{"formula": "GeSeS", "sg": "P21/c", "case": "scheme: MBD-FI, parts: layers", "xc": "HSE06 without dispersion (on r²SCAN+rVV10's structures)", "exfoliation energy per unit area from dispersion-uncorrected HSE06 [meV/Å²]": -1.4}
{"formula": "IrNb₉S₂₀", "sg": "No. 2", "case": "scheme: MBD-FI, parts: layers", "xc": "HSE06 without dispersion (on r²SCAN+rVV10's structures)", "exfoliation energy per unit area from dispersion-uncorrected HSE06 [meV/Å²]": -3.6}
{"formula": "PS", "sg": "Pbcn", "case": "scheme: MBD-FI, parts: layers", "xc": "HSE06 without dispersion (on r²SCAN+D4's structures)", "exfoliation energy per unit area from dispersion-uncorrected HSE06 [meV/Å²]": -1.2}
{"formula": "IrNb₉Se₂₀", "sg": "No. 2", "case": "scheme: MBD-FI, parts: layers", "xc": "HSE06 without dispersion (on r²SCAN+rVV10's structures)", "exfoliation energy per unit area from dispersion-uncorrected HSE06 [meV/Å²]": -1.0}
{"formula": "SrSb2O4", "sg": "C2/m", "case": "scheme: MBD-FI, parts: layers", "xc": "HSE06 without dispersion (on r²SCAN+rVV10's structures)", "exfoliation energy per unit area from dispersion-uncorrected HSE06 [meV/Å²]": -2.2}
{"formula": "Bi₂Sn₂Te₅", "sg": "No. 164", "case": "scheme: MBD-FI, parts: layers", "xc": "HSE06 without dispersion (on r²SCAN+rVV10's structures)", "exfoliation energy per unit area from dispersion-uncorrected HSE06 [meV/Å²]": -0.1}
{"formula": "ZrTe₃", "sg": "No. 11", "case": "scheme: MBD-FI, parts: layers", "xc": "HSE06 without dispersion (on r²SCAN+D4's structures)", "exfoliation energy per unit area from dispersion-uncorrected HSE06 [meV/Å²]": 2.9}
{"formula": "Ta₃SiTe₆", "sg": "No. 62", "case": "scheme: MBD-FI, parts: layers", "xc": "HSE06 without dispersion (on r²SCAN+rVV10's structures)", "exfoliation energy per unit area from dispersion-uncorrected HSE06 [meV/Å²]": 1.5}